Q: What does PET-OMat-S (machine-learned potential) give for Fe2Pd3Au (P4/mmm)?
A: The enthalpy of formation is -0.09 eV/atom.

Q: What does hybrid DFT (HSE06) give for Zr substituting for Pb (6-fold site) in Pb3O4 (P42/mbc) (1 in 12)?
A: The length of lattice vector a is 8.943 Å, the cell parameter along the c axis is 6.567 Å, the mean distance between the dopant and its 6 nearest neighbours is 2.114 Å and the relative change in volume per atom is -0.688 %.